Simulation summary

HfZrIrCo intermetallic in F-43m, no. 216; PBEsol+DMFT (remark: not the ground state); largest screened d-shell local moment in the paramagnetic phase: 0.805 Bohr magnetons; maximum short-time (τ = 0) d-shell moment: 1.546 Bohr magnetons; m*/m_band: 1.816
LiMnIrO6 (lithium manganese iridium oxide) in P312, no. 149, (11-20)-oriented surface, film thickness 10.0 Å; HISS (remark: doubtful: this k-mesh is coarse for a metal); ionization potential: 8.5 eV
YPd3S4 (yttrium palladium sulfide) in Pm-3n, no. 223, P-for-S substitution, 1-in-16 replacement; HSE06 hybrid DFT; D(E) averaged from about 0.4 eV below to about 0.4 eV above E_F: 0.234 states/eV per atom
TaP (tantalum phosphide) in I41md, no. 109, B-for-P substitution, 1-in-18 replacement; DFT (PBEsol); computed HOMO-LUMO gap: 0.000 eV